Calculated properties

titanium substituting for ruthenium at the Σ9 (221)[1-10] symmetric tilt grain boundary in CsCl-type RuAl, energetically preferred site, 0.80 nm² of boundary area per solute atom by DFT-r2SCAN => nearest Ru neighbor distance of the Ti solute 2.50 angstrom, nearest Al neighbor distance of the Ti solute 2.63 angstrom, Bader charge on the Ti solute atom 1.27 e, μ_Hirshfeld(Ti solute) 0.00 μB, Voronoi volume of the Ti solute 14.9 Å³